Simulation summary

At the a learned potential, harmonic, on a structure that the potential relaxed and DFT didn't level, trigonal lanthanum gallogermanate (space group #150) shows a wavenumber of the lowest-lying q = 0 optical phonon computed with an ML potential (negative for an unstable mode) of -10 cm-1, a MLIP highest zone-center phonon frequency without the non-analytical correction of 791 cm-1, a minimum phonon frequency over cell-doubling q-points with a machine-learned interatomic potential (negative values denote imaginary frequencies) of 56 cm-1 and a highest phonon frequency from a machine-learned interatomic potential of 791 cm-1.